Simulation summary

Crystal & Case & Method & Remark & Chemical shift of the carbon 1s binding energy relative to carbon bound to 3 H and Al in vapour-phase dimethylaluminium chloride [eV] & Initial-state part of the C 1s shift (relative to C bonded to 3 H and Al in gaseous AlMe2Cl) [eV] & Final-state (screening) part of the C 1s shift (relative to C bonded to 3 H and Al in gaseous AlMe2Cl) [eV] \\
\hline
hydroxylated α-Al$_{2}$O$_{3}$(0001) slab carrying 15.3 bridging OH groups per square nanometer of surface & C atom (in CH3AlCl; bonded to 3 H and Al) of the adsorbed product of the step O-H* + AlMe2Cl → O-AlMeCl* + CH4, coverage 0.73 per nm² & r2SCAN ΔSCF on r2SCAN+rVV10 geometries & not checked against measurements; the product may have lower forms & -2.70 & -1.78 & -0.92 \\